Simulation summary

Formula, System, Functional, Remark, "Impurity segregation energy at its preferred segregation site, relative to its preferred site in bulk molybdenum (negative if bound) [eV]"
tin at a Σ3 (110) twist grain boundary in body-centered cubic molybdenum, 1.19 solute atoms per nm², RPBE, the same calculation in r2SCAN missed its lab check, -0.13